* ZnSe, (110) plane strained biaxially by +2%: DFT (PBEsol) energy difference ΔE with respect to the unstrained lattice 6.303 meV atom⁻¹, average in-plane stress (tensile positive) 2.335 GPa
* Ti2TaAl3 (space group Cmmm): DFT (PBEsol) (remark: without LO-TO splitting) highest phonon wavenumber at q = 0 (without LO–TO splitting) 320 1/cm
* Y$_{3}$ZnAl$_{3}$Si$_{2}$ (space group P-62m, hexagonal): PET-OMat-S (machine-learned potential) E$_{f}$ -0.62 eV per atom
* L12 TaCo$_{3}$ (space group Pm-3m, cubic), (111) plane strained biaxially by +2.4%: DFT (PBEsol) minimum optical phonon frequency ω$_{min}$ at the Γ point (imaginary modes negative) 157.9 1/cm
* ScTiIrGa (space group P4mm, tetragonal): DFT (PBEsol) incompressibility 137 GPa
* Ti$_{3}$FeIrGa$_{3}$ (space group P-6, hexagonal): HSE06 hybrid DFT theoretical energy band gap 0.00 eV
* Mg2As2S4BrCl (space group Cm): HSE06 hybrid DFT theoretical energy band gap 2.12 eV
* Ta$_{2}$NbIr (space group P4/mmm, tetragonal): PET-OMat-S (machine-learned potential) incompressibility 222 GPa